Computed values

Q: What does r²SCAN+U+rVV10 give for Bi₂Ti₄O₁₁ (space group C2/c)?
A: The net magnetic moment is 0.00 μB per atom.

Task: estimate the r2SCAN meta-GGA result for TaSiN₃ (space group Pc).
Answer: formation energy -1.23 eV per atom

Q: What does derived from diffusion Monte Carlo on cohesion (with LDA's fixed nodes) and from the RPA on formation and cohesion (on r²SCAN's orbitals) give for MgB₂C₂ (space group Pnnm)?
A: The shortfall of the RPA's cohesive energy is 0.38 eV per atom.

Q: What does DFT (PBEsol) give for Zr₅Sb₄ (space group P6₃/mcm)?
A: The shear modulus is 57 GPa and the Young's modulus is 147 GPa.

Task: estimate the r²SCAN+U result for Co2VO5 (space group C2/m).
Answer: net magnetic moment 0.00 μB per atom

Task: estimate the r2SCAN meta-GGA result for inverse Heusler Ti₂FeAl.
Answer: formation energy -0.21 eV per atom

Q: What does r2SCAN meta-GGA give for MnCo₇Ga₃Al₃ (space group R3)?
A: The net magnetic moment is 0.00 μB per atom.

Q: What does r2SCAN meta-GGA give for the (310) face of W₄Mo (space group I4/m)?
A: The work function is 4.82 eV.

Task: estimate the r2SCAN meta-GGA result for Na₂NiN (space group P3̄m1).
Answer: formation energy -0.16 eV per atom

Task: estimate the r²SCAN+rVV10 result for GeV2S5 (space group C2/m).
Answer: volume 22.5 Å³ per atom

Q: What does r²SCAN+rVV10 give for BiGeS₄ (space group P2/c)?
A: The density is 4.45 g/cm³, the energy above competing phases is 34 meV/atom and the cohesive energy is 3.51 eV/atom.

Task: estimate the r2SCAN meta-GGA result for YbCuO₂ (space group P4/mmm).
Answer: volume 11.7 Å³ per atom

Task: estimate the r²SCAN+U result for Ba₂BiFeO₆ (space group Fm3̄m).
Answer: volume 14.1 Å³ per atom

Q: What does r2SCAN meta-GGA give for Sc₂GaB₂ (space group Pmmm)?
A: The volume is 13.4 Å³ per atom.

Q: What does rev-vdW-DF2 give for HfTe₂ (space group R3̄m)?
A: The density is 7.75 g/cm³, the energy above competing phases is 16 meV/atom and the states at Fermi level is 0.27 per eV per atom.

Task: estimate the r²SCAN+U result for LiAlV₂O₄ (space group P2/m).
Answer: theoretical band gap 1.92 eV

Q: What does r²SCAN+U give for the (100) face of MnFe₆In₃GaTiO₁₈ (space group Pc)?
A: The surface energy is 1.17 J/m².

Q: What does r²SCAN+U give for CuMgCoO₃ (space group P3m1)?
A: The density is 5.09 g/cm³ and the energy above competing phases is 139 meV/atom.

Q: What does r2SCAN meta-GGA give for the (021) face of Cs₂NiAs₂ (space group Pmma) (no spin) (remark: perhaps lowered by a distortion)?
A: The surface energy is 0.23 J/m².

Task: estimate the r2SCAN meta-GGA result for NaLiTe (space group P4/nmm).
Answer: net magnetic moment 0.00 μB per atom

Q: What does r2SCAN meta-GGA give for Cu2FeAlSe4 (space group I-42m)?
A: The density is 5.09 g/cm³, the energy above competing phases is 37 meV/atom and the cohesive energy is 3.81 eV/atom.

Q: What does r²SCAN+rVV10 give for Sc₂Sn₂O₅ (space group Pc)?
A: The net magnetic moment is 0.00 μB per atom.

Q: What does r2SCAN meta-GGA give for ZrTi₂C (space group Cmcm)?
A: The formation energy is -0.53 eV per atom.

Q: What does r²SCAN+rVV10 give for Ta₂O₃ (space group P4/m)?
A: The formation energy is -2.57 eV per atom.